Q: What does AM05 give for a neutral Nb-on-Ta antisite in TaNbW2C4 (P3m1) (32-atom cell)?
A: The density of states within about 0.4 eV of the Fermi level is 0.355 states/eV per atom.

Q: What does MACE-MPA-0 (machine-learned potential) give for a Mn3Al(110) slab (Fm-3m) (4.0 Å film) (remark: not the ground state)?
A: The surface energy is 1.9 J/m².

Task: estimate the LDA result for a (111)-oriented film of Al (aluminium) (about 12 Å thick, with In for the outermost Al).
Answer: density of states within about 0.2 eV of the Fermi level 0.460 states/eV per atom

Q: What does r²SCAN give for a Sr3CrN3(0001) slab (P63/m) (5.2 Å film)?
A: The ionization potential is 2.3 eV.

Task: estimate the PBE result for the (11-20) surface of HgAs2O6 (P-31m) (7.4 Å film).
Answer: mean distance to the nearest neighbour 1.843 Å, distance between the film's outermost nuclei 7.723 Å and shortest distance between two atoms 1.751 Å

Q: What does PBE give for the (0001) surface of Fe3Sn (P63/mmc) (4.3 Å film)?
A: The net moment is 1.8 μB per atom.

Q: What does PBEsol give for a (001) slab of BiSeCl (bismuth selenide chloride) (Pnma) (7.5 Å film)?
A: The theoretical smallest direct gap is 1.858 eV.

Q: What does PBEsol give for a sheet of Pb2SeSO6?
A: The hole mass (harmonic mean over directions) is 6.329 m_e.

Q: What does PBEsol give for a Pb2CdS2Se(10-10) slab (P-3m1) (14.2 Å film)?
A: The electron affinity is 4.1 eV.

Task: estimate the r²SCAN result for a chalcopyrite zinc tin antimonide(110) slab (6.7 Å film).
Answer: mean distance to the nearest neighbour 2.684 Å, distance between the film's outermost nuclei 4.992 Å and shortest distance between two atoms 2.626 Å

Q: What does PBEsol give for an Au substitutional on Mg (site 3 of 7) in CdMg7S6Te2 (P3m1) (14.3% Au) (remark: doubtful)?
A: The net spin moment of the cell is 0.086 μB and the largest spin moment on one atom is 0.028 μB.

Q: What does r²SCAN give for a neutral Si monovacancy (5-fold site) in ThRhSi3 (I4mm) (25-atom cell, from the pure elements)?
A: The defect formation energy is 1.7 eV.

Q: What does PBE give for Hf4AlN3 (P63/mmc)?
A: The lattice constant a is 3.204 Å and the lattice constant c is 24.85 Å.

Q: What does PBEsol give for F substituting for O in CaPd3O4 (Pm-3n) (1 in 16)?
A: The lattice constant a is 5.754 Å, the mean distance from the doped site to its 3 nearest neighbours is 2.117 Å and the change in volume per atom is 1.357 %.

Q: What does PBE give for S substituting for P in Mo4BCP2 (P-3m1) (1 in 8)?
A: The lattice constant a is 3.215 Å, the lattice constant c is 11.50 Å, the mean distance from the doped site to its 6 nearest neighbours is 2.636 Å and the change in volume per atom is 0.358 %.

Q: What does PBEsol give for a Ga13C2(11-20) slab (R-3m) (7.6 Å film)?
A: The work function is 4.1 eV.